Simulation summary

## Bi2PoSe2 (R3m, no. 160), 2D slab, 3 layers thick
vdW-DF-C09 results
remark: doubtful
ionization energy: 6.09 eV

## Sr2Sc2O5 (C2/m, no. 12), (110)-oriented surface, 7.7 Å thin film
mTASK results
ionization energy: 3.52 eV

## Mo2SeTe3 (C2/m, no. 12), 2D slab, 2 layers thick
rMS-RPBEl results
ionization energy: 4.99 eV

## RbMoPO5Cl (P4/nmm, no. 129), (100)-oriented surface, 6.5 Å thin film
SOGGA results
ionization energy: 4.39 eV